Calculated properties

r²SCAN+U+rVV10 fit to orders run on OsFeCl8 [C2/c, No. 15], transition: Néel finished: Weiss temperature θ from a fit to spin-configuration energies = -80 K